{"formula": "rhombohedral Y₂Rh₃Ge", "sg": "R-3m", "xc": "r²SCAN", "ΔHf [eV/atom]": -0.93}
{"formula": "cubic La₃Sn", "sg": "Pm-3m", "xc": "r²SCAN", "ΔHf [eV/atom]": -0.56}
{"formula": "tetragonal Co₅Ir₄", "sg": "I4/mmm", "xc": "r²SCAN", "ΔHf [eV/atom]": 0.07}
{"formula": "tetragonal Sm₅Ga₂Bi", "sg": "I4/mcm", "xc": "r²SCAN", "ΔHf [eV/atom]": -0.70}
{"formula": "TlSr8Cu15O16", "sg": "C2/m", "xc": "HSEsol", "ΔHf [eV/atom]": -1.45}
{"formula": "tetragonal Nb₄NiGa", "sg": "P4/mcc", "xc": "r²SCAN", "ΔHf [eV/atom]": -0.24}
{"formula": "trigonal CuZn₃₅O₃₆", "sg": "P3m1", "xc": "r²SCAN", "ΔHf [eV/atom]": -1.60}
{"formula": "monoclinic KTa₂Te₄", "sg": "C2/m", "xc": "r²SCAN", "ΔHf [eV/atom]": -0.62}
{"formula": "MnPd3Cu4", "sg": "Immm", "xc": "r²SCAN", "ΔHf [eV/atom]": -0.22}
{"formula": "rhombohedral Ba₃(AsO₄)₂", "sg": "R-3m", "measured": "formation enthalpy -3421.7 kJ/mol (298.15 K)", "xc": "r²SCAN", "ΔHf [eV/atom]": -2.52}
{"formula": "orthorhombic LaRhO₃", "sg": "Cmcm", "xc": "r²SCAN", "ΔHf [eV/atom]": -2.33}
{"formula": "monoclinic YSc₃O₆", "sg": "P2₁/m", "xc": "SCAN", "ΔHf [eV/atom]": -3.86}
{"formula": "Hf₂CSe MAX phase", "xc": "r²SCAN", "ΔHf [eV/atom]": -1.31}
{"formula": "orthorhombic ZrNbAs", "sg": "Pnma", "xc": "r²SCAN", "ΔHf [eV/atom]": -0.99}
{"formula": "Hg2SiS4", "sg": "I-42m", "xc": "r²SCAN+rVV10", "ΔHf [eV/atom]": -0.45}
{"formula": "rhombohedral AlGeTe", "sg": "R-3m", "xc": "vdW-DF-cx", "ΔHf [eV/atom]": -0.25}
{"formula": "cubic Fe₁₃Zn₃", "sg": "Pm-3m", "xc": "r²SCAN", "ΔHf [eV/atom]": 0.02}
{"formula": "tetragonal V₁₆N", "sg": "P4/mmm", "case": "spin polarization neglected", "xc": "r²SCAN", "ΔHf [eV/atom]": -0.18}
{"formula": "tetragonal NpRu₂Zn", "sg": "P4/mmm", "xc": "r²SCAN", "ΔHf [eV/atom]": -0.28}
{"formula": "hexagonal NaSiP", "sg": "P6₃mc", "xc": "r²SCAN+rVV10", "ΔHf [eV/atom]": -0.34}
{"formula": "ScCo", "sg": "Pm-3m", "case": "no spin", "xc": "r²SCAN", "ΔHf [eV/atom]": -0.22}
{"formula": "orthorhombic SmGaSb₂", "sg": "C222₁", "xc": "r²SCAN+rVV10", "ΔHf [eV/atom]": -0.77}
{"formula": "hexagonal PdBi", "sg": "P6₃/mmc", "xc": "r²SCAN+rVV10", "ΔHf [eV/atom]": -0.31}
{"formula": "orthorhombic ScNiRu", "sg": "Imma", "xc": "r²SCAN", "ΔHf [eV/atom]": -0.45}
{"formula": "monoclinic Bi₂OS₂", "sg": "C2/m", "xc": "r²SCAN+D4", "ΔHf [eV/atom]": -0.73}
{"formula": "V2WO6", "sg": "P42/mnm", "xc": "HSE", "ΔHf [eV/atom]": -2.51}
{"formula": "MAX-phase Nb₂GaC", "xc": "GGA-PBEsol", "ΔHf [eV/atom]": -0.61}
{"formula": "tetragonal MnGa₂", "sg": "P4/mmm", "xc": "r²SCAN+rVV10", "ΔHf [eV/atom]": -0.17}
{"formula": "monoclinic CoSi₃P₃", "sg": "P2₁", "xc": "r²SCAN+rVV10", "ΔHf [eV/atom]": -0.34}
{"formula": "cubic Ni₂₀AlB₁₄", "sg": "Fm-3m", "xc": "r²SCAN", "ΔHf [eV/atom]": -0.28}
{"formula": "KTi2As2O", "sg": "P4/mmm", "case": "no spin", "xc": "r²SCAN", "ΔHf [eV/atom]": -1.53}
{"formula": "AgBi3Ge6O18", "sg": "P1", "xc": "r²SCAN", "ΔHf [eV/atom]": -1.47}